We ran DFT (r2SCAN) on a Ga atom (bonded to 4 O; 3.33 Å from the defect) at an O vacancy (charge 0; the missing O was bonded to 2 In, 1 Ga and 1 Zn; nearest metals Zn at 1.8 Å, Ga at 1.9 Å, In at 2.6 Å, In at 2.6 Å and Ga at 3.3 Å) in low-density non-crystalline InGaZnO4 (mass density 4.75 g/cm³) (remark: such values missed their lab check; a learned potential made the glass) and found that its ⁷¹Ga QCC (C_Q) is -20.7 MHz and its quadrupolar asymmetry is 0.22.